First-principles data

Crystal & Case & Theory & Remark & Trap energy E_T − E_V for the +1/0 transition, with E_V of 4H-SiC [eV] \\
\hline
interstitial H close to the interfaces between SiO2 and both polar basal faces of 4H-SiC (model 3) & 3.1 Å from interface 1 on the amorphous SiO2 side, Si face (0001) of 4H-SiC, q = +1: 1 O bonds, q = -1: 1 Si bonds & TASK & one site in one model; a metastable level in HSE06; its rebonding leaves an atom further out short of a bond; the defect moves or rebonds away from this site; its depth differs with its charge; the same calculation in HSE06 missed its lab check & 1.11 \\